rev-vdW-DF2 gives the reaction cyclo[CH(SiCl2)CHCHCHCH]* → (Cp)* + SiCl2* on Si/Ti-terminated Ti5Si3(0001) (remark: the saddle has no imaginary mode on a rigid slab; the program warned about an electronic state; the barrier may be too low, as DFT didn't follow the whole path) a transition-state Si–C bond length for the bond being broken of 2.42 angstrom, a net QTAIM charge on the adsorbate in the transition state of -1.51 e and a zero-point energy contribution to the forward activation barrier of 0.01 eV.
rev-vdW-DF2 gives the Si(CH₃)₃(OH)* fragmentation step giving Si(CH₃)₂(OH)* + CH₃* on an W(110) slab a transition-state Si–C bond length for the bond being broken of 1.96 angstrom, a transition-state imaginary-mode wavenumber with immobile slab atoms, sign dropped of 104 cm-1, a net QTAIM charge on the adsorbate in the transition state of -0.31 e and a zero-point energy contribution to the forward activation barrier of -0.04 eV.